Simulation summary

harmonic transition-state theory on r²SCAN+rVV10//rev-vdW-DF2 run on Ti(CH3)(ads) → Ti(CH2)(ads) + H(ads) on Al-terminated γ-TiAl(110) (remark: the same calculation in rev-vdW-DF2 missed its lab check on barriers; the energy of spin polarization is rev-vdW-DF2's; the barrier may be too low, as DFT didn't follow the whole path; the slab's lower magnetic state isn't used) finished: log10 k_fwd (s⁻¹) at 200 °C = 5.3, log10 k_fwd (s⁻¹) at 300 °C = 6.6, log10 k_fwd (s⁻¹) at 400 °C = 7.5
GGA-PBEsol run on magnesium- and tungsten-codoped wurtzite GaN, with 6.25% and 2.08% of cation sites occupied, respectively, stress-free, one quasi-random Ga44Mg3WN48 cell (remark: not checked against measurements) finished: static dielectric tensor component ε11 = ε22 at constant strain (3 ∥ c) = 10.57, c-axis static dielectric constant, strain-clamped = 12.01
LAK on r²SCAN geometries run on amorphous In-Zn oxide (In:Zn = 1:1), O atom (bonded to 2 In and 2 Zn; 3.16 Å from the defect) at an O vacancy (charge +2; the missing O was bonded to 1 In and 3 Zn; nearest metals Zn at 2.3 Å, Zn at 2.3 Å, Zn at 2.5 Å, In at 2.5 Å and Zn at 3.0 Å) (remark: such values missed their lab check; a learned potential made the glass) finished: ¹⁷O quadrupole coupling C_Q (eQV_zz/h) = 2.82 MHz
ωB97M-V/SMD//B3LYP-D4 run on second transition state in the aqueous oxidation of the Si-Si bond of SiH2(OH)-Si(SiH3)3 (a cluster model of silicon) by HO2⁻, 3 further explicit waters, etchant at 1 mol/L, multistep oxidation; at this point: Si-O forms, Si-Si breaks and O-O breaks finished: WBI of the Si–Si bond to the leaving group = 0.59, q_IAO(central Si) = 1.09 e, IAO charge q(Si) of the leaving atom = -0.27 e